Computed values

Calculations on FeAu3 [I4/mmm, #139] with HSE (remark: without LO-TO splitting) yield a top zone-centre optical mode of 159 cm⁻¹. With r²SCAN, we obtain for W2Mo [Cmcm, #63] (remark: without LO-TO splitting) a top zone-centre optical mode of 257 cm⁻¹. Calculations on B19 TiAu [Pmma, #51] ((100) in-plane biaxial strain of -3%, no out-of-plane cell relaxation) with EAM (force field) (remark: without LO-TO splitting) yield a top zone-centre optical mode of 239 cm⁻¹. With PET-MAD-S 1.6 (machine-learned potential), we obtain for CdZnSi2As4 [I-4] (remark: without LO-TO splitting) a top zone-centre optical mode of 385 cm⁻¹. With GGA-PBEsol, we obtain for Cr3C [Immm, #71] (remark: without LO-TO splitting) a top zone-centre optical mode of 757 cm⁻¹. Calculations on Al3PAsSb [Cm] with r²SCAN (remark: without LO-TO splitting) yield a top zone-centre optical mode of 421 cm⁻¹. With HSE, we obtain for TiZnAl [P-6m2, #187] (remark: without LO-TO splitting) a top zone-centre optical mode of 359 cm⁻¹. Calculations on Rh7Ga [Fm-3m, #225] (under uniaxial strain of +0.8% in the [001] direction) with HSE (remark: without LO-TO splitting) yield a top zone-centre optical mode of 263 cm⁻¹.